We ran r²SCAN+rVV10 on Ba2GeSe4 [P21/m, No. 11] and found that its net magnetization is 0.00 μB/atom.
When ScNi2Si2 [I4/mmm] is calculated with r2SCAN, the net magnetization is 0.00 μB/atom.
When NbPZr [P-62m, No. 189] is calculated with r2SCAN, the net magnetization is 0.00 μB/atom.
When BBe3O7Ta [R3m, No. 160] is calculated with r2SCAN, the net magnetization is 0.00 μB/atom.
When In4Se5 [Pm, No. 6] is calculated with r2SCAN, the net magnetization is 0.00 μB/atom.
When Be4O13S3 [F-43c, No. 219] is calculated with r²SCAN+rVV10, the net magnetization is 0.00 μB/atom.
We ran r²SCAN+rVV10 on Br3CuH8N2 [Pnma, No. 62] and found that its net magnetization is 0.00 μB/atom.
When CsK2InP2 [Ibam] is calculated with r²SCAN+rVV10, the net magnetization is 0.00 μB/atom.
When NNaSeTi [Pmmn, No. 59] is calculated with r²SCAN+rVV10, the net magnetization is 0.00 μB/atom.
We ran r2SCAN on LiPt2Ta [I4/mmm, No. 139] and found that its net magnetization is 0.00 μB/atom.
We ran r2SCAN on In2Se3 [C2/m] and found that its net magnetization is 0.00 μB/atom.
We ran r2SCAN on BrClN2Zn4 [P21, No. 4] and found that its net magnetization is 0.00 μB/atom.